Simulation summary

At the optB88-vdW//rev-vdW-DF2 level, H atom transfer from adsorbed CH2CHCH to the Al-terminated Ni2Al3(10-11) surface, leaving CHCHCH* (remark: not checked against measurements) shows a ΔE_r (each adsorbed species calculated separately) of -0.31 eV.
At the RPBE//r²SCAN+rVV10 level, the reaction H2 → H* + H* (dissociative adsorption) on clean Ti(0001) (1.19 nm² surface cell) (remark: not checked against measurements; its electronic state is in doubt; r2SCAN+rVV10's magnetism here may be an artefact) shows an overall reaction energy, from the separated reactants to the product of -1.79 eV and a reaction energy at the most stable site found, from separated reactants to product of -1.97 eV.
According to rev-vdW-DF2, the reaction (Cp)* → cyclo[CCHCHCHCH]* + H* on Si-terminated hexagonal MoSi2(10-11) (remark: not checked against measurements) has a ΔE_r (each adsorbed species calculated separately) of -0.62 eV.
At the PBE0-D3(BJ) on r²SCAN+rVV10 geometries level, the reaction Sr-O + HCl → Sr-Cl + H-O of one molecule with one Sr-O bond in amorphous SrTiO3 network (d(Sr–O) = 2.44 Å, bond selected for a low-lying product, attacked Sr 7-fold coordinated by O, leaving O bonded to 1 Ti and 3 Sr, angles 100°, 105°, 111° to the bond) (remark: the same calculation in r2SCAN+rVV10 missed its lab check on reaction energies; a learned potential made the glass; other bonds change too; the search is unsure in glasses with a metal; the molecule splits at another bond first; the attacked bond doesn't fully break) shows an overall reaction energy from the free gas molecule and guest-free glass to the product (negative if downhill) of -2.13 eV.
At the rev-vdW-DF2 level, the reaction Cu(dmap)2* + H* → Cu(dmap)* + Hdmap* on Al-terminated θ-CuAl2(001) (Hdmap: 1-dimethylamino-2-propanol, dmap: 1-dimethylamino-2-propoxide) (remark: this method puts whole depositions too far uphill; a bond is so stretched that an adsorbate may be little more than its pieces) shows a ΔE_r (each adsorbed species calculated separately) of 0.29 eV.
At the HSE06-D3(BJ)//r²SCAN+rVV10 level, the ligand transfer F* + AlH(CH3)2 → H* + AlF(CH3)2, which hands H to a top La atom (originally bonded to 9 F) on (0001) LaF3 surface (1.33 nm² surface cell) (remark: not checked against measurements; a ligand lies under the surface in that form) shows a net reaction energy including product desorption, relative to the separated reactants, for the lowest-energy surface form found of 0.23 eV.
According to rev-vdW-DF2, NiCl2* → NiCl* + Cl* on a NiSi(111) slab (Ni/Si-terminated) with a preadsorbed Cl coverage of 6.9 nm⁻² (surface cell area 1.16 nm²) (remark: this method puts whole depositions too far uphill; the layer rearranges into a higher form than its reference, and a lower one may exist) has a ΔE_r (each adsorbed species calculated separately) of -0.46 eV.
According to RPBE//rev-vdW-DF2, the loss of one H atom from adsorbed CH3CCC to the Co/Si-terminated CoSi2(110) surface, leaving CH2CCC* and H* (remark: not checked against measurements) has a ΔE_r (each adsorbed species calculated separately) of 0.50 eV.
At the RPBE//r²SCAN+rVV10 level, the reaction BCl2* + H* → BCl* + HCl(g) (elimination from an adsorbed fragment; the group's Cl leaves with the other site's H, and its B atom bonds to that site) at the two atoms of one dimer (Ge-BCl2 and Ge-H) on otherwise hydrogen-covered germanium (001)-(2×1) surface (2.56 nm² surface cell) (remark: not checked against measurements; other bonds change too) shows a reaction energy to the separated products of 1.84 eV, a surface reaction energy excluding product desorption of 1.92 eV and a desorption energy of the gaseous product of -0.07 eV.
At the RPBE//rev-vdW-DF2 level, Si(CH3)2(OC(CH3)(CHC(CH3)(O)))* → Si(CH3)(OC(CH3)(CHC(CH3)(O)))* + CH3* on the Cu(111) surface (remark: not checked against measurements) shows a ΔE_r (each adsorbed species calculated separately) of 1.08 eV.
At the HSE06-D3(BJ)//r²SCAN+rVV10 level, the etch step (*N)2(*NH)Si(NH2) + HF(g) + MeOH(g) → (*N)2(*NH)SiF + CH3OH(g) + NH3(g) (HF replacing NH2, with MeOH as the proton's relay) on β-Si3N4(0001) surface with 6.0 NH2 and 6.0 NH groups per nm² (1.50 nm² surface cell) (remark: not checked against measurements) shows a reaction energy ΔE = E(separated products) − E(separated reactants) of -0.89 eV, a ΔE from separated reactants to adsorbed products, prior to desorption of -1.66 eV and an energy to desorb both gaseous products of 0.77 eV.
According to RPBE//rev-vdW-DF2, the reaction AlH2(N(CH3)2)* → AlH2* + N(CH3)2* on Al/Cu-terminated η2-CuAl(001) (axes b < c < a) (remark: this method puts whole depositions too far uphill) has a ΔE_r (each adsorbed species calculated separately) of 0.42 eV.
According to rev-vdW-DF2 on r²SCAN+rVV10 geometries, the reaction Ga-O + H2 → Ga-H + H-O of one molecule with one Ga-O bond in amorphous Ga2O3 network (attack at Ga 4-fold coordinated by O, leaving O 2-fold coordinated by Ga with a 140° bond angle, one 1.78 Å bond chosen for low TS and product energies) (remark: the same calculation in r2SCAN+rVV10 missed its lab check on reaction energies; a learned potential made the glass; other bonds change too; the search is unsure in glasses with a metal; reducing the cations instead may be far more favourable; the attacked bond doesn't fully break) has an overall reaction energy from the free gas molecule and guest-free glass to the product (negative if downhill) of -0.52 eV.
According to rev-vdW-DF2 on r²SCAN+rVV10 geometries, the reaction Ge-Ge + HCl → Ge-Cl + H-Ge of one molecule with one Ge-Ge bond in amorphous GeSe (mean over 3 typical bonds) (remark: the same calculation in r2SCAN+rVV10 missed its lab check on reaction energies; a learned potential made the glass; many such bonds gave no path) has an overall reaction energy from the free gas molecule and guest-free glass to the product (negative if downhill) of 0.94 eV.
At the RPBE//rev-vdW-DF2 level, the surface reaction CC(O)CCO_ads → CC(C)O_ads + CO_ads over Ir(100) (remark: not checked against measurements) shows a ΔE_r (each adsorbed species calculated separately) of -0.86 eV.
According to r²SCAN+rVV10//rev-vdW-DF2, the reaction Al(CH3CH(CH2)CH3)2(N(CH3)2)* → Al(CH3CH(CH2)CH3)(N(CH3)2)* + CH3CH(CH2)CH3* on Al-terminated D023-ZrAl3(110) (remark: this method puts whole depositions too far uphill) has a ΔE_r (each adsorbed species calculated separately) of -0.40 eV.
According to RPBE//rev-vdW-DF2, the reaction NH3(a) + Br(a) → NH2(a) + HBr(a) on Sc/Si-terminated (010) ScSi (axis setting c < a < b) (remark: not checked against measurements) has a ΔE_r (each adsorbed species calculated separately) of 1.97 eV.
At the HSE06-D3(BJ)//r²SCAN+rVV10 level, the reaction AlCl3(g) + NH2* → NH(AlCl2)* + HCl(g) (exchange with a surface group; the two bonds swap partners) at a surface Al atom on otherwise H-covered AlN(0001) (H on three top atoms in four, a neighbouring Al bears H, 1.00 nm² cell) (remark: not checked against measurements; the surface rearranged as it relaxed) shows a net reaction energy including product desorption, from separated reactants to separated products of -0.80 eV.
At the r²SCAN+rVV10 level, the reaction O-H* + O-Fe(C5H5)* → (O)2Fe* + CpH (later ligand exchange; following O-H* + FeCp2 → O-Fe(C5H5)* + CpH; the grafted Fe is bonded to one O and one OH of the surface) on amorphous SiO2 with 4.1 OH/nm² (1.45 nm² surface cell) (remark: not checked against measurements; may be largely strain; one patch of a glass that a learned potential made; the path was followed in a higher electronic state) shows a surface reaction energy excluding product desorption of -0.19 eV and a desorption energy of the gaseous product of 1.55 eV.
At the r²SCAN+rVV10//rev-vdW-DF2 level, SiHF2* dissociation to SiF2* + H* over Si-terminated HfSi(210) (lattice constants b < c < a) (remark: not checked against measurements) shows a ΔE_r (each adsorbed species calculated separately) of 0.11 eV.
According to optB88-vdW//rev-vdW-DF2, the dissociation of adsorbed CHC(O)CHC(O)O into adsorbed CC(O)CHC(O)O and H on Pt(111) (remark: not checked against measurements) has a ΔE_r (each adsorbed species calculated separately) of 0.18 eV.
According to ωB97M-V//r²SCAN+rVV10, the reaction O-H* + MgCp2 → O-Mg(C5H5)* + CpH (first ligand exchange) on hydroxylated monoclinic HfO2 (-111) with terminal OH, bridging OH and H2O densities of 2.3, 2.3 and 2.3 nm⁻² respectively (1.31 nm² surface cell) (remark: not checked against measurements) has a net reaction energy including product desorption, from separated reactants to separated products of -1.54 eV, an energy of the adsorbed products relative to the separated reactants, before desorption of -1.86 eV and a desorption energy of the gaseous product of 0.32 eV.
At the RPBE//rev-vdW-DF2 level, SiBr2Cl* dissociation to SiBrCl* and Br* on C54-phase TiSi2(131) with mixed Si/Ti termination (indexed with a < b < c) (remark: not checked against measurements) shows a ΔE_r (each adsorbed species calculated separately) of -1.16 eV.
According to optB88-vdW//rev-vdW-DF2, the reaction Ru(cyclo[CH2CHCHCHCHCH])(PhEt)* → Ru(PhEt)* + cyclo[CH2CHCHCHCHCH]* on Ru(10-11) (PhEt: ethylbenzene) (remark: this method puts whole depositions too far uphill; an adsorbate's ring lies on the surface, and has nearly left its metal) has a ΔE_r (each adsorbed species calculated separately) of -0.28 eV.